{"compound": "Hf₂RhAl₃", "space_group": "R3̄m, rhombohedral", "method": "M06-SX", "density of states within about 0.2 eV of the Fermi level [states/eV per atom]": 0.396}
{"compound": "Mg2Zr3Cu", "space_group": "P4/mmm", "method": "LDA", "density of states within about 0.2 eV of the Fermi level [states/eV per atom]": 1.127}